Simulation summary

r2SCAN-D4//ωB97X-D3(BJ) gives the gas-phase dissociation Ir(allyl)(CO) → Ir(CO) + allyl (remark: not checked against measurements) a BDE(0 K) of 2.88 eV.